First-principles data

formula & symmetry & system & observed & functional & remark & result \\
\hline
HfZrTiPd4As4 & Pm & - & - & r2SCAN & - & root mean square displacement (RMSD) of Hf along the crystallographic a axis at 298 K 0.075 Å; rms displacement of Hf along the b axis at 298 K 0.072 Å; rms thermal displacement of Hf atoms parallel to c at 298 K 0.067 Å; root mean square displacement (RMSD) of Zr along the crystallographic a axis at 298 K 0.067 Å; rms displacement of Zr along the b axis at 298 K 0.071 Å; rms thermal displacement of Zr atoms parallel to c at 298 K 0.068 Å \\
strontium orthoborate (Sr3(BO3)2) & R-3c & temperature: 300 K & - & r2SCAN & - & 50% thermal conductivity accumulation frequency 106 1/cm; 90% thermal conductivity accumulation frequency 303 1/cm \\
U2RuC2 & I4/mmm & - & - & r2SCAN & - & root-mean-square displacement of U along one axis at 0 K 0.026 Å; root-mean-square displacement of Ru along one axis at 0 K 0.038 Å; root-mean-square displacement of C along one axis at 0 K 0.060 Å \\
potassium magnesium trichloride (KMgCl3) & P4/mbm & - & - & r2SCAN & has imaginary modes & minimum phonon frequency (negative if imaginary) -31 1/cm; maximum phonon frequency 349 1/cm; frequency of the highest longitudinal optical (LO) mode at the Γ point 349 1/cm \\
actinium sesquioxide (Ac2O3) & P-3m1 & holes & - & r2SCAN + spin-orbit coupling & - & max. power factor/τ (T = 300 K) 29 ×10¹⁰ W/(m K² s); max. power factor/τ (T = 600 K) 43 ×10¹⁰ W/(m K² s); max. power factor/τ (T = 900 K) 46 ×10¹⁰ W/(m K² s) \\
CsCl-type TiRu & - & - & - & r2SCAN & - & root-mean-square displacement of Ti along one axis at 0 K 0.039 Å; root-mean-square displacement of Ru along one axis at 0 K 0.031 Å \\
lead fluoride sulfate (Pb2(SO4)F2) & C2/c & - & density 6.96 g/cm³ (grandreefite, single crystal, calculated from X-ray cell) & r2SCAN & - & energy above the convex hull 0.0 meV atom⁻¹; cohesive energy 4.33 eV per atom; density 6.98 g/cc; E_form (SOC) -1.830 eV per atom \\
ZrTeO5 & C2/c & temperature: 600 K & - & r2SCAN & - & cubic anharmonic force as a percentage of the harmonic force at classical thermal displacements 18; percentage share of four-phonon interactions in the scattering of heat-conducting phonons 9; wave-like tunneling share of κ_L in percent 13 \\